formula	symmetry	case	method	remark	result
trigonal Zn₄S₂SeTe	P3m1	-	DFT-r2SCAN	-	direction-averaged hole mass mh (harmonic mean) 0.328 m₀
orthorhombic oxygen difluoride	Pnma	at 8 GPa	DFT (LDA)	doubtful	direction-averaged hole mass mh (harmonic mean) 3.083 m₀
rhombohedral Ag₆AsPS₆	R3	-	DFT-PBEsol	-	direction-averaged hole mass mh (harmonic mean) 0.515 m₀
trigonal AlSiO₃	P3̄1m	+1.5% biaxial strain in the (0001) plane	DFT-PBEsol	-	direction-averaged hole mass mh (harmonic mean) 0.815 m₀; strain energy 5.745 meV atom⁻¹; mean biaxial stress (tension positive) 5.850 GPa
K3SeF	Pm-3m	-	PBEsol+D3(BJ)	-	direction-averaged hole mass mh (harmonic mean) 0.761 m₀; GH 18.39 GPa; Hill-averaged Young's modulus 45.65 GPa; C11 67.55 GPa; C12 10.31 GPa
FrKMnF5	Pmmm	+1.8% shear strain between [001] and [100]	DFT-HSE06	doubtful	direction-averaged hole mass mh (harmonic mean) 2.602 m₀
thortveitite-type scandium disilicate	-	at 5 GPa	DFT-PBEsol	-	direction-averaged hole mass mh (harmonic mean) 2.846 m₀
Zn2B2SiO7	P-421m	-	DFT-PBEsol	doubtful	direction-averaged hole mass mh (harmonic mean) 8.045 m₀
BeZn4Te5	I-4	-	DFT (LDA)	-	direction-averaged hole mass mh (harmonic mean) 0.213 m₀
monoclinic C₄Br₆	C2/m	-	rVV10	-	direction-averaged hole mass mh (harmonic mean) 1.430 m₀
orthorhombic CaN₆	Fddd	-2.4% biaxial strain in the (100) plane	DFT-r2SCAN	doubtful	direction-averaged hole mass mh (harmonic mean) 4.454 m₀
orthorhombic La₂YBiO₄Te₂	Amm2	-	DFT-PBEsol	-	direction-averaged hole mass mh (harmonic mean) 0.633 m₀
triclinic Al₂SbAsS₆Se₂	P1	-	DFT-r2SCAN	doubtful	direction-averaged hole mass mh (harmonic mean) 1.507 m₀
triclinic In₂GeS₅	P1	-	AM05	-	direction-averaged hole mass mh (harmonic mean) 0.851 m₀
orthorhombic gallium vanadate	Cmcm	on the lattice of AlVO4	DFT-PBEsol	doubtful	direction-averaged hole mass mh (harmonic mean) 1.422 m₀
InGa3P4	P3m1	-	DFT (LDA)	-	direction-averaged hole mass mh (harmonic mean) 0.248 m₀
triclinic C₄H₅BrN₂O	P1̄	at 2 GPa	rVV10	-	direction-averaged hole mass mh (harmonic mean) 2.451 m₀
rhombohedral ScGe₃O₆H₃	R3m	-	DFT (LDA)	doubtful	direction-averaged hole mass mh (harmonic mean) 4.082 m₀
orthorhombic CsAgZnSe₂	Cmme	-	DFT-r2SCAN	doubtful	direction-averaged hole mass mh (harmonic mean) 0.933 m₀
monoclinic As₂STe₂	P2/m	-	r2SCAN+D4	-	direction-averaged hole mass mh (harmonic mean) 0.339 m₀
rhombohedral CsHgN₃O₆	R3	-3% biaxial strain in the (0001) plane	WC	doubtful	direction-averaged hole mass mh (harmonic mean) 1.267 m₀
orthorhombic Mg₃MnO₄	Pmmm	-	DFT-PBEsol	-	direction-averaged hole mass mh (harmonic mean) 1.782 m₀; GH 101.7 GPa; Hill-averaged Young's modulus 252.1 GPa; largest atomic spin magnetic moment 4.317 μ_B; magnetocrystalline anisotropy energy E_MCA (positive favors an easy axis) 0.003 meV atom⁻¹; magnetocrystalline anisotropy energy density (positive for an easy axis) 0.042 MJ/m³
InGaCdO4	R3m	on the lattice of InGaZnO4	DFT-PBEsol	doubtful	direction-averaged hole mass mh (harmonic mean) 1.194 m₀
W2MoSe4Te2	P3m1	-0.75% biaxial strain in the (0001) plane	r2SCAN+D3(BJ)	-	direction-averaged hole mass mh (harmonic mean) 0.790 m₀; strain energy 1.755 meV atom⁻¹; mean biaxial stress (tension positive) -1.585 GPa
rhombohedral InAl₄As₄Sb	R3m	-	DFT-r2SCAN	-	direction-averaged hole mass mh (harmonic mean) 0.265 m₀
monoclinic C₉H₁₄F₆N₂O₄	P2₁	-	rVV10	doubtful	direction-averaged hole mass mh (harmonic mean) 8.338 m₀
wurtz-kesterite copper zinc silicon sulfide	-	-	DFT-PBEsol	-	direction-averaged hole mass mh (harmonic mean) 0.661 m₀
orthorhombic Ga₄GeO₄	Cmc2₁	-	DFT-r2SCAN	-	direction-averaged hole mass mh (harmonic mean) 2.487 m₀
trigonal Hf₂Sn₂SSe₇	P3m1	-	r2SCAN+rVV10	-	direction-averaged hole mass mh (harmonic mean) 0.315 m₀
HfZr2O6	P-3m1	-	DFT-PBEsol	-	direction-averaged hole mass mh (harmonic mean) 0.700 m₀
SrGeF6	Fm-3m	-	r2SCAN-L	doubtful	direction-averaged hole mass mh (harmonic mean) 6.770 m₀
tetragonal PbBiSe₂F	P4/nmm	-	DFT-PBEsol	-	direction-averaged hole mass mh (harmonic mean) 0.373 m₀; median ħω of optical transitions 2.077 eV